ordered Cd₀.₄Hg₀.₆Te (space group R3m), under biaxial strain of -1% in the (0001) plane
functional: PBEsol
remark: without LO-TO splitting
highest optical phonon frequency at Γ: 154 cm-1

ScTlSe₂ (space group P6₃/mmc)
functional: DD-RSH-CAM
computed minimum direct band gap: 2.327 eV

NbRh₂Al (space group P4/mmm)
functional: PET-MAD-S 1.6 (machine-learned potential)
frequency of the lowest Γ-point optical mode (negative values denote imaginary frequencies): 116.8 cm-1

KZnSb (space group P6₃/mmc)
functional: PBEsol
formation enthalpy: -0.37 eV per atom